Simulation summary

BEEF-vdW gives monoclinic Cu3InGa2Te6 (space group Cm, No. 8) a ΔHf of -0.24 eV/atom.